Compound & Symmetry & Case & Method & Remark & Result \\
\hline
Pt3SSe3Te2 & P3m1 & - & PBE+D3(BJ) & doubtful & electronic density of states near the Fermi level (within about 0.2 eV) 0.303 states/eV per atom \\
TaWN₂ & Pmm2, no. 25 & +1% biaxial strain in the (010) plane & DFT (PBEsol) & - & electronic density of states near the Fermi level (within about 0.2 eV) 0.395 states/eV per atom; ⟨v_F⟩ 5.085 10⁵ m/s; total energy per atom referenced to zero strain 5.293 meV atom⁻¹; average in-plane stress (tensile positive) 8.205 GPa \\
ZrVN₂ & R-3m, no. 166 & at 8 GPa & DFT (PBEsol) & - & electronic density of states near the Fermi level (within about 0.2 eV) 0.464 states/eV per atom; ⟨v_F⟩ 4.698 10⁵ m/s \\
FeCoPd & P3m1 & -1% uniaxial strain along [0001] & DFT (PBEsol) & - & electronic density of states near the Fermi level (within about 0.2 eV) 1.174 states/eV per atom; ⟨v_F⟩ 2.438 10⁵ m/s; spin polarization near the Fermi level -71.07 %; maximum local spin moment 2.704 μ_B; total energy per atom referenced to zero strain 0.811 meV atom⁻¹; σ_uniaxial (tensile > 0) -2.066 GPa \\
WZrS₃Se & P3m1, no. 156 & - & DFT (PBE) & - & electronic density of states near the Fermi level (within about 0.2 eV) 0.284 states/eV per atom \\
HfMoN₂ & P-6m2, no. 187 & -4.5% biaxial strain in the (0001) plane, other dimensions held & DFT (PBEsol) & - & electronic density of states near the Fermi level (within about 0.2 eV) 0.318 states/eV per atom; ⟨v_F⟩ 5.147 10⁵ m/s; total energy per atom referenced to zero strain 117.3 meV atom⁻¹; average in-plane stress (tensile positive) -38.47 GPa \\
PbGe2SnTe5 & P3m1 & +3% biaxial strain in the (0001) plane & DFT (PBE) & - & electronic density of states near the Fermi level (within about 0.2 eV) 0.479 states/eV per atom \\
Re₂S₃Te & P3m1, no. 156 & - & DFT (LDA) & - & electronic density of states near the Fermi level (within about 0.2 eV) 0.807 states/eV per atom; spin polarization near the Fermi level 5.73 %; maximum local spin moment 0.190 μ_B \\
Lu₂FeAl₃ & R-3m, no. 166 & - & r2SCAN+rVV10 & - & electronic density of states near the Fermi level (within about 0.2 eV) 0.675 states/eV per atom; spin polarization near the Fermi level -18.51 %; maximum local spin moment 2.668 μ_B \\
CoSnS3 & R3c & no spin & DFT (PBEsol) & - & electronic density of states near the Fermi level (within about 0.2 eV) 0.545 states/eV per atom \\
CoMoS₂Se₂ & - & free-standing 2D crystal, -1.5% uniaxial strain in its plane, at right angles to a shortest lattice vector & DFT (PBEsol) & - & electronic density of states near the Fermi level (within about 0.2 eV) 0.593 states/eV per atom; spin polarization near the Fermi level 52.97 %; maximum local spin moment 0.702 μ_B \\
D0a TaNi₃ & - & - & DFT (PBE) & - & electronic density of states near the Fermi level (within about 0.2 eV) 0.609 states/eV per atom \\
In₄AlP₂Sb₃ & R3m, no. 160 & - & DFT (LDA) & doubtful & electronic density of states near the Fermi level (within about 0.2 eV) 0.051 states/eV per atom \\
AgGaC & F-43m & - & WC & - & electronic density of states near the Fermi level (within about 0.2 eV) 0.189 states/eV per atom; ⟨v_F⟩ 6.228 10⁵ m/s \\
PdPtAsI & P3m1 & - & DFT (r2SCAN) & - & electronic density of states near the Fermi level (within about 0.2 eV) 0.624 states/eV per atom \\
MnFe6Pt & Cmmm & - & DFT (r2SCAN) & - & electronic density of states near the Fermi level (within about 0.2 eV) 0.560 states/eV per atom; spin polarization near the Fermi level -56.62 %; maximum local spin moment 3.229 μ_B \\